Simulation summary

WC run on ZrVCu2Ge4 (space group P4mm) (remark: doubtful: it includes the strain energy of another functional's geometry) finished: enthalpy of formation = -0.35 eV atom⁻¹
r²SCAN+rVV10 run on monoclinic AlBiSe (space group P2₁/m, #11) (remark: doubtful: it includes the strain energy of another functional's geometry) finished: enthalpy of formation = -0.49 eV atom⁻¹